Formula & Space group & System & Functional & Remark & Result \\
\hline
Sn$_{3}$PtS$_{7}$Se & Cm & N incorporated on the S sublattice (site 4 of 5), 1 in 14 & vdW-DF-cx & - & net μ$_{spin}$ per cell 1 μB; maximum local spin moment 0.718 μB \\
CaC2N2S2 & C2/c & Y substituting for Ca, 25% Y & DFT (PBEsol) & doubtful & net μ$_{spin}$ per cell 0.333 μB; maximum local spin moment 0.048 μB \\
stannite-type Cu$_{2}$CdSiTe$_{4}$ & - & Ti incorporated on the Cu sublattice, 1 in 8 & DFT (PBEsol) & doubtful: the moment doesn't fit the electron count, so bands are partly filled on this k-mesh & net μ$_{spin}$ per cell 1.518 μB; maximum local spin moment 1.151 μB \\
NiAs-type BaO & P63/mmc & W substituting for Ba, 1 in 18 & AM05 & doubtful: the moment doesn't fit the electron count, so bands are partly filled on this k-mesh & net μ$_{spin}$ per cell 2.413 μB; maximum local spin moment 1.356 μB \\
BaB$_{2}$SnO$_{6}$ & R-3 & Nb incorporated on the Sn sublattice, 1 in 4 & DFT (r2SCAN) & - & net μ$_{spin}$ per cell 0.999 μB; maximum local spin moment 0.775 μB \\
Rb$_{2}$PdO$_{2}$ & Cmc2$_{1}$ & Ba incorporated on the Rb sublattice (4-fold site), 1 in 12 & DD-RSH-CAM & - & net μ$_{spin}$ per cell 1 μB; maximum local spin moment 0.511 μB \\
LiNbO3-type MgTiO3 & R3c & Mn substituting for Ti, 1 in 8 & DFT (r2SCAN) & - & net μ$_{spin}$ per cell 3 μB; maximum local spin moment 2.596 μB \\
Mg2BeCdS4 & R3m & neutral Be vacancy (site 1 of 2), 64-atom cell & DFT (r2SCAN) & - & net μ$_{spin}$ per cell 2 μB; maximum local spin moment 0.372 μB \\
tristrontium silicate & P4/ncc & Sb incorporated on the Si sublattice, 1 in 4 & AM05 & - & net μ$_{spin}$ per cell 0.999 μB; maximum local spin moment 0.212 μB \\
Ga$_{4}$Al$_{2}$N$_{5}$P & Cm & C incorporated on the P sublattice, 1 in 6 & DFT (PBEsol) & doubtful & net μ$_{spin}$ per cell 0.333 μB; maximum local spin moment 0.096 μB \\
Ba$_{3}$As$_{2}$O$_{8}$ & R-3m & H incorporated on the O sublattice (2-fold site), 1 in 16 & DFT (LDA) & - & net μ$_{spin}$ per cell 1 μB \\
potassium hexaiodoplatinate & P4/mnc & Te incorporated on the I sublattice (5-fold site), 1 in 24 & DFT (PBEsol) & - & net μ$_{spin}$ per cell 1 μB; maximum local spin moment 0.304 μB \\
NiC$_{2}$N$_{2}$S$_{2}$ & C2/m & neutral missing N atom, 42-atom cell & DFT (LDA) & doubtful: the moment doesn't fit the electron count, so bands are partly filled on this k-mesh & net μ$_{spin}$ per cell 9.912 μB; maximum local spin moment 1.227 μB \\
CdAl$_{2}$S$_{3}$Se & P1 & neutral Al self-interstitial, 35-atom cell & r2SCAN+D4 & - & net μ$_{spin}$ per cell 1 μB; maximum local spin moment 0.240 μB \\
SrScCuSeTe$_{2}$ & Cmcm & neutral antisite Cu on the Se sublattice, 36-atom cell & DFT (PBEsol) & doubtful & net μ$_{spin}$ per cell 0.233 μB; maximum local spin moment 0.022 μB \\
Y$_{7}$RuO$_{12}$ & P1 & close pair & r2SCAN-L & - & net μ$_{spin}$ per cell 2 μB; maximum local spin moment 0.813 μB \\
barium yttrium oxide & Cmcm & neutral missing Y atom, 28-atom cell & r2SCAN+D3(BJ) & - & net μ$_{spin}$ per cell 3 μB; maximum local spin moment 0.830 μB \\
MgCdZn$_{2}$O$_{4}$ & Cmmm & N incorporated on the O sublattice (next to 2 Cd, 2 Mg and 2 Zn), 1 in 16 & r2SCAN+D4 & - & net μ$_{spin}$ per cell 1 μB; maximum local spin moment 0.590 μB \\
silica & Cmc2$_{1}$ & N incorporated on the O sublattice (site 2 of 5), 1 in 16 & TM & - & net μ$_{spin}$ per cell 1 μB; maximum local spin moment 0.553 μB \\
HNiOF & R3m & Pd incorporated on the Ni sublattice, 1 in 7 & PBEsol+U & - & net μ$_{spin}$ per cell 14 μB; maximum local spin moment 1.759 μB \\
GaAl$_{3}$N$_{4}$ & I-42m & C incorporated on the N sublattice, 1 in 20 & DFT (LDA) & - & net μ$_{spin}$ per cell 1 μB; maximum local spin moment 0.180 μB \\
ZnTe & P-3m1 & neutral Zn interstitial, 36-atom cell & rVV10 & doubtful & net μ$_{spin}$ per cell 0.192 μB; maximum local spin moment 0.052 μB \\
Al$_{6}$P$_{3}$AsSb$_{2}$ & P3m1 & Si incorporated on the Al sublattice (site 4 of 6), 1 in 18 & DFT (r2SCAN) & doubtful & net μ$_{spin}$ per cell 0.333 μB; maximum local spin moment 0.012 μB \\
CuNi$_{2}$GeO$_{6}$ & R3 & neutral missing O atom (site 2 of 2), 40-atom cell & hybrid DFT (HSE06) & - & net μ$_{spin}$ per cell 14 μB; maximum local spin moment 1.646 μB \\